DFT results

r2SCAN predicts that ScTaC in R-3m (remark: the magnetic order is undecided) has a largest atom-resolved magnetic moment of 0.07 Bohr magnetons, a magnetisation μ_0M of 0.08 T and a magnitude of the spin polarization at the Fermi level of 33 %.
r2SCAN predicts that SrV4O10 in P-1 (remark: the magnetic order is undecided) has a largest atom-resolved magnetic moment of 0.56 Bohr magnetons, a magnetisation μ_0M of 0.12 T and a lowest energy among non-FM spin configurations, referenced to FM of 0.0 meV per magnetic atom.
r2SCAN gives A-site-ordered perovskite DyCu3Mn4O12 (remark: 4f moments left out) a largest atom-resolved magnetic moment of 2.71 Bohr magnetons, a magnetisation μ_0M of 0.62 T, a magnitude of the spin polarization at the Fermi level of 100 % and a lowest energy among non-FM spin configurations, referenced to FM of -85 meV per magnetic atom.
r²SCAN+U gives Ca6MnAl(BO3)6 in P-1 (remark: the magnetic order is undecided) a largest atom-resolved magnetic moment of 3.34 Bohr magnetons, a magnetisation μ_0M of 0.14 T and a lowest energy among non-FM spin configurations, referenced to FM of 0.0 meV per magnetic atom.